Computed values

the gas-phase reaction SiCl2(OH2) → SiCl2 + H2O was studied in ωB97M-V//PBE0-D3(BJ) (remark: not checked against measurements), where its DH_298 (bond dissociation enthalpy) equals 48.2 kJ/mol, its Gibbs free energy of reaction at 298 K and 1 bar equals 9 kJ/mol, its Gibbs free energy of reaction at 500 K and 1 bar equals -18 kJ/mol and its Gibbs free energy of reaction at 700 K and 1 bar equals -43 kJ/mol.